compound	system	theory	remark	lowest principal value of the elastic dipole (positive if it expands the crystal) (charge -1, Fermi level at the valence band top) [eV]	middle principal value of the elastic dipole (positive if it expands the crystal) (charge -1, Fermi level at the valence band top) [eV]	highest principal value of the elastic dipole (positive if it expands the crystal) (charge -1, Fermi level at the valence band top) [eV]
alpha-quartz SiO2	Si-site Al neighboring Si-site Mg, ground-state configuration in each charge state	DFT (r2SCAN)	depends on the cell's size; not checked against measurements	-11.2	11.2	16.3